DFT results

GGA-PBEsol gives MoNi6Zn in P4/mmm a heat of formation of -0.16 eV atom⁻¹.